DFT results

According to DFT-PBEsol, the (110) surface plane of Cl2Pb (Fm-3m) (film thickness 9.8 Å) has a surface formation energy of 0.16 J/m2.

At the DFT-PBEsol level, the (010) surface plane of AlAs6Ga4In (Cm) (film thickness 12.2 Å) shows a surface formation energy of 0.65 J/m2.

At the PET-OMat-S (machine-learned potential) level, the (11-20) surface plane of GaInNSb (P3m1) (film thickness 7.7 Å) shows a surface formation energy of 0.13 J/m2.

According to BLYP, the (11-20) surface of anti-CdCl2-type Cs2O (R-3m) (10.3 Å film) has a surface formation energy of 0.21 J/m2.

According to DFT (LDA), the (010) surface plane of GeN2Zn (P2_1/c) (film thickness 9.6 Å) (remark: doubtful: it includes the strain energy of another functional's geometry) has a surface formation energy of 1.55 J/m2.

When O2Ti (rutile, P42/mnm) is measured, the mean surface energy is 2.2 J/m² (calorimetry). According to MACE-MPA-0+D3(BJ) (machine-learned potential), the (001) surface plane of baddeleyite O2Ti (film thickness 5.0 Å) (remark: doubtful: the cells may differ in a second way, such as a distortion that only some of them made, so their differences needn't come from the stated change) has a surface formation energy of 0.87 J/m2.

At the DFT (r2SCAN) level, the (100) surface plane of ordered Ge0.5Si0.5O2 (Cmmm) (film thickness 15.3 Å) shows a surface formation energy of 1.38 J/m2.

According to SevenNet-l3i5 (machine-learned potential), the (10-10) surface plane of hexagonal GaInO3 (film thickness 11.5 Å) has a surface formation energy of 0.90 J/m2.

At the PET-OMat-S (machine-learned potential) level, the (110) surface plane of CsCl-type AlFe (film thickness 8.1 Å) shows a surface formation energy of 1.84 J/m2.

According to DFT-PBEsol, the (111) surface plane of GaNi3 (Pm-3m) (film thickness 4.1 Å) has a surface formation energy of 1.96 J/m2.

Experiment gives SiO2 (phase not stated) a mean surface energy of 0.287 J/m². At the SevenNet-0 (machine-learned potential) level, the (010) surface of SiO2 (Pna21) (14.1 Å film) shows a surface formation energy of 1.88 J/m2.

At the PET-OMAD-S (machine-learned potential) level, the (11-20) surface plane of C2GaV (P3m1) (film thickness 8.4 Å) shows a surface formation energy of 1.49 J/m2.

According to revPBE, the (100) surface plane of Ni5Pd2 (C2/m) (film thickness 4.2 Å) (remark: doubtful: it includes the strain energy of another functional's geometry) has a surface formation energy of 1.85 J/m2.

At the PET-OMAD-S (machine-learned potential) level, the (010) surface of V2O5 (Pmmn) (5.8 Å film) shows a surface formation energy of 0.68 J/m2.

According to rev-vdW-DF2, the (110) surface plane of CuScSe2 (I-42d) (film thickness 8.0 Å) (remark: doubtful: it includes the strain energy of another functional's geometry) has a surface formation energy of 0.38 J/m2.

At the DFT (r2SCAN) level, the (010) surface plane of CN5Ta6 (Amm2) (film thickness 13.7 Å) shows a surface formation energy of 3.46 J/m2.

According to PET-OMAD-S (machine-learned potential), the (110) surface plane of half-Heusler PdSbSc (F-43m) (film thickness 4.4 Å) has a surface formation energy of 1.27 J/m2.

At the PW91 level, the (110) surface plane of BaHg (Pm-3m) (film thickness 14.4 Å) (remark: doubtful: it includes the strain energy of another functional's geometry) shows a surface formation energy of 0.41 J/m2.

According to DFT (r2SCAN), the (010) surface of Sc2InN3 (Immm) (4.6 Å film) has a surface formation energy of 1.13 J/m2.

At the DFT (LDA) level, the (110) surface plane of antifluorite Na2Te (film thickness 10.4 Å) (remark: doubtful: it includes the strain energy of another functional's geometry) shows a surface formation energy of 0.32 J/m2.

According to DFT-PBE, the (100) surface of Ga3AsSb2 (I-4m2) (4.2 Å film) (remark: doubtful: it includes the strain energy of another functional's geometry) has a surface formation energy of 0.38 J/m2.

At the SevenNet-l3i5 (machine-learned potential) level, the (110) surface plane of AlHfPd (F-43m) (film thickness 4.3 Å) shows a surface formation energy of 1.52 J/m2.

At the DFT-PBE level, the (11-20) surface plane of ordered Mg0.5Cd0.5Te (R3m) (film thickness 7.0 Å) shows a surface formation energy of 0.28 J/m2.

Experiment gives the (110) surface of AsGa (F-43m) a surface energy of 0.86 J/m² (zinc-blende, (110) face). According to Tersoff (force field), the (110) surface plane of AsGa (film thickness 14.2 Å) has a surface formation energy of 0.92 J/m2.